Simulation summary

* MoB (I41/amd): RPBE + Boltzmann transport (remark: the same calculation in r2SCAN missed its lab check) phonon-limited electrical resistivity along a at 373 K 17.8 uOhm cm, ρ$_c$(373 K), phonon-limited 24.0 uOhm cm, phonon-limited electrical resistivity at 373 K, averaged over directions 19.5 uOhm cm
* InAlP$_2$ (P$\bar{4}$m2), substitutional Sr impurity at the In site: r2SCAN meta-GGA Bader charge of the Sr atom in charge state -1 1.42 e
* otherwise H-passivated (110) surface of Si, band of the bend of SiH bonded to Ge and two Si (2 modes per cell) beside the reacting site before the step B2H6(g) → BH3* + BH3(g) (at two bonded surface atoms (bare Ge and bare Ge)), supercell cross-section 1.3 nm²: rev-vdW-DF2 (remark: not checked against measurements) integrated IR absorption intensity per cell, polarised along the surface normal 1.3 km/mol
* wurtzite AlN with In on 16.7% of the cation sites and Gd on 16.7% of the cation sites, stress-free, one quasi-random Al32In8Gd8N48 cell: r2SCAN+rVV10 mean interatomic distance from Gd to its bonded neighbors 2.246 Å
* Cu-doped Σ5 (001) twist grain boundary of fcc Ir, substitutional (Ir replaced), solute loading 1.35 atoms per nm²: PBEsol+SOC + Landauer transport (remark: the same calculation in r2SCAN missed its lab check on pure metals' clean boundaries; may not be converged) RA_doped − RA_clean 0.054 fΩ m², areal resistance 0.666 fΩ m², ⟨R⟩, average electron reflection probability 56.1 %, ballistic Landauer conductance per unit area 0.8433 ×10¹⁵ S/m²
* amorphous HfO$_2$ on an amorphous In$_3$GaZn$_2$O$_8$ substrate, O atom (bonded to 1 H at 0.98 Å, 1 Ga at 2.11 Å, 1 In at 2.24 Å and 1 Hf at 2.33 Å; bonded to the added H; 1.9 Å into the amorphous In3GaZn2O8 from the interface) at N on O's site with added H (charge +5; spin moment 1 μB; 1.8 Å into the amorphous In3GaZn2O8 from the interface) in a stack: HSE06 ΔSCF (remark: atoms' shifts narrowly missed their lab check; one small model of the interface; the mean of any spin-split line; includes a wider rearrangement of the stack; atoms move off their sites) O 1s CLS vs. the same atom with the defect absent 2.52 eV
* transition state for conversion of TiCl$_4$ and PH$_3$ into Ti(PH$_2$)Cl$_3$ and HCl by homogeneous vapor-phase protonolysis, on the singlet surface: ωB97X-D3(BJ) incipient H–Cl bond distance 1.49 Å, MBO of the forming H–Cl bond 0.54
* Cl-modified TiN(100) (N → 3 Cl, 5.6 per nm²), initially bare, recoil ejection of TiCl3 from the surface, recoil: 0.7788 eV to whole TiCl$_3$, direction: outward normal, Ti-Cl bonds to surface: 2, depth of group's Ti below highest atom: 1.39 Å, cell: 0.71 nm², temperature: 0 K, one trajectory: r2SCAN molecular dynamics (remark: may be off, as the trajectory didn't conserve energy well) angle between the TiCl$_4$ velocity and the surface normal at the moment of escape 15 deg, lateral center-of-mass kinetic energy of TiCl$_4$ upon detachment from the surface 0.01 eV, kinetic part of the TiCl$_4$ rovibrational energy at escape 0.20 eV, kinetic energy of the substrate when the TiCl$_4$ group clears the surface 0.11 eV, maximum atomic displacement in the slab as the TiCl$_4$ clears the surface 0.18 Å
* TaC (tantalum carbide) (Fm$\bar{3}$m), free-standing (100) slab, 0.22 nm thick,, 1 monolayer, 300 K, transport along [011]: r2SCAN meta-GGA (remark: not checked against measurements; magnetic here, unlike the bulk, perhaps spuriously) ballistic conductance per unit width G/W 1.19 G₀/nm, ballistic conductance per unit area 0.413 ×10¹⁵ S/m², area-normalized ballistic conductance relative to bulk 0.385, relative conductivity σ/σ$_{bulk}$ (constant-τ approximation, same τ for both) 0.214, relative contribution of the majority spin channel to the total ballistic conductance 83 %
* 4H-silicon carbide, substitutional Sc impurity at the Si site next to a substitutional As impurity at the Si site, charge-state-specific ground-state geometry: HSE06 hybrid DFT (remark: not checked against measurements) (+/0) charge transition level above the VBM 0.24 eV, pressure coefficient of the energy separation from the VBM up to the (+1/0) level 4 meV/GPa, pressure coefficient of E$_C$ − ε(+1/0) -2 meV/GPa
* HfZrO$_4$ (HZO) (Pc), substitutional W impurity at the Hf site next to a substitutional Sc impurity at the Hf site, polar orthorhombic phase, Hf and Zr in alternate (001) planes, charge 0, spin 1/2, about C1 symmetry, nucleus: Zr with 7 O at 2.03 to 2.25 Å, 3.47 Å from the atom with the most spin: r2SCAN on HSE06 geometries (remark: hardly checked against measurements for such a metal; the isotropic part lacks core polarization; in a test radical the isotropic part was over 25% off the all-electron value) ⁹¹Zr anisotropic hyperfine coupling constant b (A∥ = a + 2b) -0.38 MHz
* amorphous gallium zinc oxide with an atomic Ga:Zn ratio of 2:1, O atom (neighbours Ga at 1.80 Å (which has 4 O), Ga at 1.85 Å (3 O), Zn at 1.91 Å (4 O); 2.83 Å from the defect) at an O vacancy holding two H (charge 0; as two H on metals; the missing O was bonded to 3 Ga; nearest metals Ga at 1.8 Å, Ga at 2.1 Å, Ga at 2.2 Å, Zn at 3.4 Å and Ga at 3.5 Å): r2SCAN ΔSCF (remark: not checked against measurements; a learned potential made the glass) O 1s XPS binding energy shift vs. the mean over O atoms in the defect-free film -0.41 eV
* Zn$_2$SnO$_4$ (P$_{4122}$) with Ti at 3.1×10²¹ cm⁻³ on 12.5% of Zn sites, neutral dopant in a periodic supercell, site coordinated by 6 O, undoped r2SCAN lattice parameters, without SOC: TASK on r2SCAN geometries (remark: not checked against measurements; dopant states pin the Fermi level, so the carrier count is an estimate; the valence band edge is ill-defined) second-lowest majority-spin Ti d conduction-band level, mean energy above the VBM 4.34 eV, second-lowest majority-spin Ti d resonant band minimum in the conduction band relative to the VBM 4.14 eV, top of the second-lowest majority-spin Ti d-derived conduction-band level, measured from the valence band maximum 4.41 eV, filling of the second majority-spin Ti d level counted up from the lowest, in the conduction band 36 %, Ti projection of the second-lowest majority-spin Ti d-like band in the CB 81 %
* Ge–Si bond cleavage in GeH(SiH$_3$)$_2$-SiH$_3$ (a cluster model of SiGe) by HF together with H$_3$O⁺ in aqueous solution, 3 further explicit H2O molecules, [etchant] 1 M, preassociated, dissociative path: ωB97M-V/SMD//B3LYP-D4 (remark: this method missed its lab check; ωB97M-V's barriers for Ge and SiGe are far above those from measured etch rates) free energy of activation ΔG$_{act}$ (25 °C, max. rise from reactants or any prior minimum) 188.2 kJ mol⁻¹, lg(k/s⁻¹) per bond from Eyring theory at 25 °C and c(preassociated etchant) = 1 mol/L -20.2
* a single Sn adatom on Ru(0001), with a full layer of H in fcc hollows: RPBE (remark: the same calculation in r2SCAN+rVV10 missed its lab check on barriers) lowest hopping diffusion barrier 0.634 eV
* bixbyite indium oxide (Ia$\bar{3}$), In vacancy next to a substitutional N impurity at the O site, indium site having 6 oxygen neighbours, mean distance 2.19 Å, excess of spin-up over spin-down worth 0 μB at charge +2 and 1 μB at charge +1: HISS (remark: it has rearranged away from the named sites; one charge is never the lowest (negative U); from an extrapolated curve; such values missed their lab check) E(q = +1, R$_{eq}$ of q = +2) − E(q = +1, R$_{eq}$ of q = +1) 1.67 eV, Huang–Rhys factor in charge state +1, starting from the geometry of charge state +2 40
* amorphous gallium zinc oxide with an atomic Ga:Zn ratio of 1:1, O atom (bonded to 1 Ga and 2 Zn; 3.56 Å from the defect) at interstitial H (charge -1; as a hydroxyl; nearest metals Ga at 2.5 Å, Ga at 2.6 Å, Zn at 2.6 Å, Zn at 2.9 Å and Zn at 3.4 Å): LAK on r2SCAN geometries (remark: such values missed their lab check; a learned potential made the glass; metals trap two of the electrons; includes a lasting rearrangement of the glass) ¹⁷O C_Q 4.79 MHz
* regular Si-O bond near the interface of Al$_2$O$_3$ on 4H-SiC(0001), 0.0 Å into the amorphous Al2O3 from interface 1, the Si face, (0001), of 4H-SiC against Al2O3, total charge 0, reaction: Si-O + H2 → Si-H + H-O: r2SCAN + harmonic transition-state theory (remark: one path at one site in one model; only H's modes are counted; no tunnelling; not checked against measurements) ratio of forward rate constants for H and D, k$_f$(H)/k$_f$(D), at 125 °C 1.7, ratio of forward rate constants for H and D, k$_f$(H)/k$_f$(D), at 400 °C 1.8, kinetic isotope effect on the reverse rate constant, k$_H$/k$_D$, at 125 °C 3.4, kinetic isotope effect on the reverse rate constant, k$_H$/k$_D$, at 400 °C 2.4
* the reaction CH3N(CH3)CH2C(CH2)O* → CH3N(CH3)CHC(CH2)O* + H* on Ni/Si-terminated NiSi(010) (axes b < a < c): rev-vdW-DF2 (remark: not checked against measurements) surface reaction energy ΔE, each adsorbate in its own cell -0.56 eV
* non-crystalline SiO$_2$ with 4.1 F atoms per square nanometre, etch step (*O)2SiF2 + CF3(g) → (*O)SiF2(CF3) + *O• (CF3• breaking the Si-O back bond, from the Si side; once the site has reacted with 1 HF), initial first coordination shell of one Si: F at 1.56, 1.57 Å and O at 1.60, 1.60 Å, in-plane cell area 1.45 nm²: transition-state theory on HSE06-D3(BJ)//r2SCAN+rVV10 with a ωB97M-V cluster correction (remark: r2SCAN+rVV10 missed its lab check on barriers; one patch of a glass that a learned potential made; one site of one small amorphous model; semilocal DFT tends to lower or remove radicals' barriers; the surface is metastable, as it has a lower form) common logarithm of the reaction frequency per free site in s⁻¹ at 25 °C, gas supplied at 1 Torr -40.6, common logarithm of the reaction frequency per free site in s⁻¹ at 250 °C, gas supplied at 1 Torr -22.4, common logarithm of the reaction frequency per free site in s⁻¹ at 600 °C, gas supplied at 1 Torr -12.4, log10 of the rate constant (s⁻¹) from the adsorbed state at 25 °C -32.8, log10 of the rate constant (s⁻¹) from the adsorbed state at 250 °C -13.7
* Zn$_2$SnO$_4$ (P$_{4122}$) doped with Ge on 6.25% of the Sn sites (7.7×10²⁰ cm⁻³), neutral dopants on a regular lattice, r2SCAN cell of the dopant-free crystal, SOC off: TASK on r2SCAN geometries (remark: not checked against measurements) ΔE$_{VBM}$ (doped minus undoped, host cores aligned) 0.005 eV, remaining spectral weight at the top of the valence band 99 %, percentage contribution of germanium to the valence band maximum (VBM) 0.0 %, change in CBM energy due to doping, with the host atom cores as reference -0.002 eV, unfolded spectral weight of the conduction band minimum 100 %, germanium character of the conduction band edge 1.5 %
* Ge(100)-(2×1):H (one H on each dimer atom) after adsorbing 2.3 HCl per nm², removal of one surface atom as GeCl2(g), 1.28 nm^2 surface supercell: HSE06//r2SCAN+rVV10 (remark: not checked against measurements; a rebuilt layer, which a real surface needn't reach; an upper bound) E$_{removal}$ (easiest site found, any ligands from the surface) 2.23 eV
* a single Nb adatom on Mo(100): RPBE (remark: the same calculation in r2SCAN+rVV10 missed its lab check on barriers) lowest hopping diffusion barrier 1.120 eV, surface exchange barrier 1.546 eV
* amorphous In-Ga-Zn oxide (In:Ga:Zn = 1:4:1), O atom (bonded to 1 In and 2 Ga; 2.92 Å from the defect) at an O vacancy holding one H (charge +1; as H on metal; the missing O was bonded to 1 In, 1 Ga and 1 Zn; nearest metals Ga at 1.9 Å, In at 2.2 Å, Zn at 2.2 Å, Ga at 3.4 Å and Ga at 3.6 Å): r2SCAN meta-GGA (remark: not checked against measurements; a learned potential made the glass; without the cell's charged background, about 0.2 eV higher per unit of positive charge; with the core hole its sign may differ) initial-state O 1s core-level binding energy shift relative to the O average in the defect-free film 0.55 eV, initial-state ΔBE(O 1s) vs. the same atom without the defect 0.36 eV
* RhSi (rhodium silicide) (Pnma), Ti diffusing by the vacancy mechanism, Rh-substitutional, in a pair with V_Rh, axes chosen so that c > a > b: PBEsol on r2SCAN geometries (remark: not checked against measurements) solute–vacancy binding energy (positive = attractive) 0.31 eV
* MoO(OH)Br$_2$* + H* -> MoOBr$_2$* + H$_2$O* step on the Si-terminated Mo$_5$Si$_3$(110) slab: rev-vdW-DF2 (remark: this method missed its lab check; only an estimate, as no saddle converged) E$_a$ relative to separately adsorbed reactants 1.82 eV
* OH-terminated anatase TiO$_2$(001) (4.7 terminal OH nm⁻²), Cl atom (bonded to Si, and to Ti of the surface; one of 2 alike) of intact adsorbed SiHCl3, 0.78 nm⁻² coverage: r2SCAN on r2SCAN+rVV10 geometries (remark: the real surface's full reconstruction is left out) net Bader charge of the chlorine atom in the ground state -0.70 e, QTAIM charge of Cl in the presence of the core hole, including the hole's charge 0.01 e, Bader electron gain ΔN of the adsorbate in response to core ionization (overestimates the transferred charge) 0.21
* reaction SiH3CH3* → CH3* + SiH3* on Co/Si-terminated CoSi(100) precovered with 1.9 (EtCp) per nm², cell cross-section 1.56 nm^2: rev-vdW-DF2 (remark: this method missed its lab check on clean surfaces' barriers; it may split as it lands) transition-state energy relative to the adsorbed reactant 0.94 eV
* a-InGaZnO (In:Ga:Zn = 1:3:6), O atom (neighbours Ga at 1.95 Å (which has 4 O), Zn at 2.02 Å (5 O), Zn at 2.11 Å (4 O), Zn at 2.24 Å (4 O); 1.94 Å from the defect) at an O vacancy holding one H (charge 0; as H on metal; the missing O was bonded to 1 Ga and 3 Zn; nearest metals Zn at 1.5 Å, Ga at 2.0 Å, Zn at 2.5 Å, Ga at 3.1 Å and Zn at 3.1 Å): LAK on r2SCAN geometries (remark: a learned potential made the glass; this form is never the stable one in HSE06) atomic s spin population ρ$_s$ in the PAW sphere 0.009 electrons, p-orbital spin population in the atom's PAW sphere 0.126 electrons
* TiSi$_2$ (titanium disilicide) (P6$_2$22), C40-type, [0001] tensile loading, transverse and shear stresses relaxed: RPBE (remark: the same calculation in r2SCAN missed its lab check; in r2SCAN an instability sets in before the peak) ideal tensile strength (ITS, first local maximum in true stress) 31.9 GPa
* gaseous HfClBr3, name: tribromochlorohafnium: binary-encounter-Bethe (BEB) theory on G0W0 levels//ωB97X-D3(BJ) (remark: not checked against measurements) Maxwell-averaged electron ionisation rate coefficient ⟨σv⟩ at T$_e$ = 2 eV 4.6e-16 m³/s, Maxwell-averaged electron ionisation rate coefficient ⟨σv⟩ at T$_e$ = 3 eV 4.4e-15 m³/s, Maxwell-averaged electron ionisation rate coefficient ⟨σv⟩ at T$_e$ = 5 eV 3e-14 m³/s, Maxwell-averaged electron ionisation rate coefficient ⟨σv⟩ at T$_e$ = 10 eV 1.5e-13 m³/s
* bare (0001)-oriented β-Si$_3$N$_4$ surface, Si atom (bonded to 3 Cl and Si, and to N of the surface; one of 2 alike) of intact adsorbed Si2Cl6, 0.67 nm⁻² coverage: r2SCAN ΔSCF on r2SCAN+rVV10 geometries (remark: its lab check passed, but had no case like this; the surface is metastable, as it has a lower form; partly dissociated, with a bond stretched by over 18%; at best metastable, as a reacted form is lower) BE(Si 2p3/2) relative to E$_{vac}$ of the surface prior to adsorption (single-line experimental calibration) 107.72 eV, ΔE$_B$(Si 2p3/2) relative to the substrate line 0.91 eV, initial-state contribution to the substrate-referenced silicon 2p3/2 binding-energy shift 1.35 eV, final-state component of the Si 2p3/2 CLS (referenced to the substrate line) -0.44 eV